According to SOGGA11, Ag3Zn6Ga2BO12 (I222) (+1.5% equibiaxial strain in (010)) has an energy relative to the unstrained cell of 1.333 meV/atom and a mean in-plane stress, positive in tension of 1.265 GPa. At the PET-OMat-S (machine-learned potential) level, Ru6CoNi3 (P4mm) (-2.4% equibiaxial strain in (001)) shows an energy relative to the unstrained cell of 16.49 meV/atom and a mean in-plane stress, positive in tension of -9.385 GPa. According to GFN1-xTB (tight binding), InAl2As3 (Imm2) (under uniaxial strain of +2% in the [001] direction) has an energy relative to the unstrained cell of 0.990 meV/atom and a uniaxial stress, positive in tension of 0.730 GPa. According to PET-OMat-S (machine-learned potential), NbWRuNi5 (Pmm2) (-3% biaxial strain in the (001) plane, other dimensions held) has an energy relative to the unstrained cell of 38.95 meV/atom and a mean in-plane stress, positive in tension of -17.59 GPa. At the r2SCAN level, CuNbO3 (C2/m) (under uniaxial strain of +3% in the [100] direction) shows an energy relative to the unstrained cell of 2.596 meV/atom and a uniaxial stress, positive in tension of 2.329 GPa. According to SevenNet-0 (machine-learned potential), Ir4CoAl5 (P4/mmm) (ε_biax = +2.4% in the (001) plane, all other strains zero) has an energy relative to the unstrained cell of 18.12 meV/atom and a mean in-plane stress, positive in tension of 8.619 GPa. At the PET-OMat-S (machine-learned potential) level, ordered Ba0.8Ca0.2Te (R-3m) (-1.5% equibiaxial strain in (0001)) shows an energy relative to the unstrained cell of 2.791 meV/atom and a mean in-plane stress, positive in tension of -0.729 GPa. At the MACE-MPA-0 (machine-learned potential) level, BaFe4O7 (P6_3/m) (under uniaxial strain of +2.25% in the [1-100] direction) (remark: not the ground state) shows an energy relative to the unstrained cell of 2.621 meV/atom and a uniaxial stress, positive in tension of 2.673 GPa. At the MACE-MPA-0 (machine-learned potential) level, FeGa4Al (I4/mcm) (under uniaxial strain of +2% in the [110] direction) shows an energy relative to the unstrained cell of 2.102 meV/atom and a uniaxial stress, positive in tension of 2.159 GPa. According to MACE-MPA-0 (machine-learned potential), Nb6MoPd (I4/mmm) (-1% biaxial strain in the (110) plane) has an energy relative to the unstrained cell of 3.157 meV/atom and a mean in-plane stress, positive in tension of -2.931 GPa. At the PET-OMat-S (machine-learned potential) level, ordered Cd0.75Hg0.25S0.5Se0.5 (R3m) (ε_biax = +1.6% in the (11-20) plane, all other strains zero) shows an energy relative to the unstrained cell of 4.677 meV/atom and a mean in-plane stress, positive in tension of 1.607 GPa. At the EAM (force field) level, WAu4 (I4/m) (under uniaxial strain of +2% in the [100] direction, other dimensions fixed) shows an energy relative to the unstrained cell of 3.878 meV/atom and a uniaxial stress, positive in tension of 3.488 GPa. According to SevenNet-l3i5 (machine-learned potential), AgCNSe (Pnnm) (+1.2% equibiaxial strain in (010)) has an energy relative to the unstrained cell of 0.410 meV/atom and a mean in-plane stress, positive in tension of 0.225 GPa. According to PET-MAD-S 1.6 (machine-learned potential), Pb2SiGe2 (Cm) (under uniaxial strain of +1% in the [100] direction) has an energy relative to the unstrained cell of 0.564 meV/atom and a uniaxial stress, positive in tension of 0.635 GPa. At the PBEsol level, BaNiO2 (Cmcm) (+2.4% equibiaxial strain in (100)) (remark: doubtful: two programs disagree under PBEsol) shows an energy relative to the unstrained cell of 9.275 meV/atom. At the r²SCAN+D3(BJ) level, ordered WSe1.25S0.75 (Cm) (under uniaxial strain of +0.75% in the [010] direction) shows an energy relative to the unstrained cell of 0.672 meV/atom and a uniaxial stress, positive in tension of 1.532 GPa. According to PBEsol, ZnV2O6 (C2) (under uniaxial strain of -3% in the [100] direction, other dimensions fixed) has an energy relative to the unstrained cell of 2.583 meV/atom and a uniaxial stress, positive in tension of -1.823 GPa. At the PET-MAD-S 1.6 (machine-learned potential) level, CdI3 (C2) (+0.8% equibiaxial strain in (100)) shows an energy relative to the unstrained cell of 0.232 meV/atom and a mean in-plane stress, positive in tension of 0.103 GPa. At the PET-OMat-S+D3(BJ) (machine-learned potential) level, SO3 (P2_1/c) (applied [001]–[010] shear of +2.25%) shows an energy relative to the unstrained cell of 0.246 meV/atom and a shear stress of 0.197 GPa. At the PBEsol level, InAl5As3P3 (P3m1) (under uniaxial strain of -2.25% in the [11-20] direction, other dimensions fixed) shows an energy relative to the unstrained cell of 5.016 meV/atom and a uniaxial stress, positive in tension of -3.202 GPa. At the PBEsol level, Zn4Hg3Se3Te4 (R3m) (+1% biaxial strain in the (0001) plane) shows an energy relative to the unstrained cell of 1.317 meV/atom and a mean in-plane stress, positive in tension of 0.801 GPa. According to PET-MAD-S 1.6+D3(BJ) (machine-learned potential), XeF4 (I4/m) (+1.5% shear strain between [001] and [110]) has an energy relative to the unstrained cell of -0.061 meV/atom and a shear stress of -0.021 GPa. According to rVV10, C4H5NO4Se (P-1) (under uniaxial strain of +0.8% in the [010] direction) (remark: doubtful: a label or description may not fit the structure that was computed) has an energy relative to the unstrained cell of 0.018 meV/atom and a uniaxial stress, positive in tension of 0.056 GPa. According to r2SCAN, ordered Hf0.5Zr0.5PtPd2 (P4/mmm) (+0.8% equibiaxial strain in (110)) has an energy relative to the unstrained cell of 1.855 meV/atom and a mean in-plane stress, positive in tension of 2.263 GPa.